Calculated properties

1. AgF4LiMn (P4122, #91): PBE+U unit-cell parameter a 6.539 Å, cell parameter along the c axis 8.971 Å